β-zirconium monosilicide, (110) facet, thickness t = 13.9 Å | DFT-PBEsol | electronic DOS in a window of about ±0.2 eV centered on the Fermi energy: 0.626 states/eV per atom